Simulation summary

Within r²SCAN, Al9 Cr16 Si2 [Imm2] (middle pair) is found to have a shortest distance between the two Si atoms of 3.158 Å. Within r²SCAN, Ga4 In4 P5 Sb2 Si1 [Cm] (closely spaced dopants) is found to have a shortest distance between the two Si atoms of 3.874 Å. Bi12 Ge3 Si2 Te19 [P31m] (distant pair) was studied in r2SCAN+rVV10 (remark: doubtful: the cells may differ in a second way, such as a distortion that only some of them made, so their differences needn't come from the stated change), where its shortest distance between the two Si atoms equals 4.972 Å. Al4 C4 Si1 V7 [Aem2] (distant pair) was studied in r²SCAN, where its shortest distance between the two Si atoms equals 5.350 Å.